We ran B3LYP-D4/C-PCM with 12 explicit outer waters on aqueous [Ni(C6H4N3)(H2O)5]⁺ (octahedral, triplet, ligand bound by 1 ring N; ligand, in any protonation state: benzotriazole) and found that its dav(Ni–N_ring) is 2.053 angstrom, its mean nickel–oxygen distance for inner-sphere water ligands is 2.122 angstrom, its no. of H-bonds donated to outer H₂O is 10 and its hydrogen-bond number NHB (donor: outer waters, acceptor: solute) is 6.